DFT results

r²SCAN run on rhombohedral BaCu4As2 (R-3m), +1.6% biaxial strain in the (0001) plane finished: strain perpendicular to the (0001) plane = -0.934 %
HSE run on rhombohedral NaLi3Au4Br8 (R-3m), -1.2% biaxial strain in the (0001) plane finished: strain perpendicular to the (0001) plane = 0.403 %
HSE run on hexagonal AgHF2 (P63/mmc), +0.8% biaxial strain in the (0001) plane finished: strain perpendicular to the (0001) plane = -0.943 %
r²SCAN+D3(BJ) run on gray As (R-3m), +1.2% biaxial strain in the (0001) plane finished: strain perpendicular to the (0001) plane = -1.771 %
r²SCAN run on rhombohedral SrCu (R-3m), +1.5% biaxial strain in the (0001) plane finished: strain perpendicular to the (0001) plane = -0.899 %
r²SCAN run on In6N4PAs (P3m1), +1% biaxial strain in the (0001) plane finished: strain perpendicular to the (0001) plane = -0.827 %
r²SCAN run on hexagonal La2Cu2PbSn (P-6m2), +0.8% biaxial strain in the (0001) plane finished: strain perpendicular to the (0001) plane = -0.800 %
r²SCAN run on trigonal YScCu2O4 (P-3m1), -1.2% biaxial strain in the (0001) plane finished: strain perpendicular to the (0001) plane = 0.719 %
r²SCAN run on InGaAl3P5 (R3m), +2.4% biaxial strain in the (0001) plane finished: strain perpendicular to the (0001) plane = -1.139 %
r²SCAN run on D019 MoIr3, -1.5% biaxial strain in the (0001) plane finished: strain perpendicular to the (0001) plane = 0.945 %
r²SCAN run on hexagonal VSe (P63/mmc), +1% biaxial strain in the (0001) plane (remark: not the ground state) finished: strain perpendicular to the (0001) plane = -0.737 %
r²SCAN run on rhombohedral Ti4IrNi3 (R-3m), -1.6% biaxial strain in the (0001) plane finished: strain perpendicular to the (0001) plane = 2.054 %
GGA-PBEsol run on trigonal Co6PtGe4 (P3m1), -3% biaxial strain in the (0001) plane finished: strain perpendicular to the (0001) plane = 4.127 %
r²SCAN run on rhombohedral ordered Ta0.5Nb0.5Mo6 (R-3), -0.75% biaxial strain in the (0001) plane finished: strain perpendicular to the (0001) plane = 0.773 %
r²SCAN run on HfZn3Ga3 (R-3m), -1% biaxial strain in the (0001) plane finished: strain perpendicular to the (0001) plane = 0.462 %
HSE06+D3 run on hexagonal LaFCl2 (P63/mmc), +1.6% biaxial strain in the (0001) plane finished: strain perpendicular to the (0001) plane = -1.113 %
HSE run on rhombohedral PbHfS3 (R3c), -2.4% biaxial strain in the (0001) plane finished: strain perpendicular to the (0001) plane = 2.841 %
HSE run on trigonal BaTiAs2O8 (P-3), +3% biaxial strain in the (0001) plane finished: strain perpendicular to the (0001) plane = -2.766 %
HSE06+D3 run on rhombohedral In3GaTe2Se2 (R3m), +1.2% biaxial strain in the (0001) plane finished: strain perpendicular to the (0001) plane = -1.384 %
r²SCAN run on trigonal Rb2CuNiCl6 (P-3m1), +2% biaxial strain in the (0001) plane finished: strain perpendicular to the (0001) plane = -0.518 %
r²SCAN run on trigonal ordered Sn0.5625Si0.4375 (P3m1), +1.5% biaxial strain in the (0001) plane finished: strain perpendicular to the (0001) plane = -0.644 %
r²SCAN run on hexagonal La2O2S (P-3m1), +3% biaxial strain in the (0001) plane finished: strain perpendicular to the (0001) plane = -2.553 %
r²SCAN run on rhombohedral MgTi2TaO6 (R3), +0.8% biaxial strain in the (0001) plane finished: strain perpendicular to the (0001) plane = -0.872 %
r²SCAN+rVV10 run on hexagonal Ta2MoS4Se2 (P-6m2), +1.5% biaxial strain in the (0001) plane finished: strain perpendicular to the (0001) plane = -0.444 %